According to the RPA on formation and cohesion (on r2SCAN's orbitals), La<sub>3</sub>RuIn in P6<sub>3</sub>/mmc, #194 (remark: from fcc In) has an ACFDT-RPA formation energy of -0.29 eV per atom.
According to the RPA on formation and cohesion (on r2SCAN's orbitals), RaSn in Cmcm, #63 (remark: from white Sn) has an ACFDT-RPA formation energy of -0.70 eV per atom.
According to the RPA on formation and cohesion (on r2SCAN's orbitals), chalcopyrite MgGeAs<sub>2</sub> (remark: from grey As) has an ACFDT-RPA formation energy of -0.35 eV per atom.
According to the RPA on formation and cohesion (on r2SCAN's orbitals), LiBH3 in P21/c has an ACFDT-RPA formation energy of -0.342 eV per atom and a cohesive energy E<sub>coh</sub> from ACFDT-RPA of 3.14 eV per atom.
At the the RPA on formation and cohesion (on r2SCAN's orbitals) level, La<sub>2</sub>Rh<sub>2</sub>Au in Cmmm, #65 shows an ACFDT-RPA formation energy of -0.619 eV per atom.
According to the RPA on formation and cohesion (on r2SCAN's orbitals), half-Heusler LiMgSb in F-43m, #216 has an ACFDT-RPA formation energy of -0.501 eV per atom and a cohesive energy E<sub>coh</sub> from ACFDT-RPA of 2.35 eV per atom.
According to the RPA on formation and cohesion (on r2SCAN's orbitals), calcium ferrite-type CaAl<sub>2</sub>O<sub>4</sub> in Pnma, #62 has an ACFDT-RPA formation energy of -3.37 eV per atom and a cohesive energy E<sub>coh</sub> from ACFDT-RPA of 5.92 eV per atom. In the lab, CaAl2O4 (P21/c) shows a formation enthalpy of -560 kcal/mol (298 K).
According to the RPA on formation and cohesion (on r2SCAN's orbitals), ZrTi<sub>2</sub>N in Cmmm, #65 (remark: from hcp Zr and hcp Ti) has an ACFDT-RPA formation energy of -1.01 eV per atom.
At the the RPA on formation and cohesion (on r2SCAN's orbitals) level, Mg<sub>2</sub>ZnP<sub>2</sub> in P3m1, #156 shows an ACFDT-RPA formation energy of -0.67 eV per atom and a cohesive energy E<sub>coh</sub> from ACFDT-RPA of 2.77 eV per atom.
At the the RPA on formation and cohesion (on r2SCAN's orbitals) level, KCu<sub>4</sub>Se<sub>3</sub> in P4/mmm, #123 shows an ACFDT-RPA formation energy of -0.48 eV per atom.
At the the RPA on formation and cohesion (on r2SCAN's orbitals) level, ZnAsP in I2<sub>1</sub>2<sub>1</sub>2<sub>1</sub>, #24 (remark: from grey As) shows an ACFDT-RPA formation energy of -0.183 eV per atom.
At the the RPA on formation and cohesion (on r2SCAN's orbitals) level, RhSn in P213 (remark: from white Sn) shows an ACFDT-RPA formation energy of -0.56 eV per atom.
At the the RPA on formation and cohesion (on r2SCAN's orbitals) level, YPd2B in P6222 shows an ACFDT-RPA formation energy of -0.75 eV per atom and a cohesive energy E<sub>coh</sub> from ACFDT-RPA of 5.00 eV per atom.
According to the RPA on formation and cohesion (on r2SCAN's orbitals), SrLaIn in Pnma, #62 (remark: from fcc In) has an ACFDT-RPA formation energy of -0.42 eV per atom.
At the the RPA on formation and cohesion (on r2SCAN's orbitals) level, BeSiAsP in Cc (remark: from grey As) shows an ACFDT-RPA formation energy of -0.40 eV per atom.
According to the RPA on formation and cohesion (on r2SCAN's orbitals), L10 MnGa in P4/mmm (remark: from α-Mn) has an ACFDT-RPA formation energy of -0.23 eV per atom.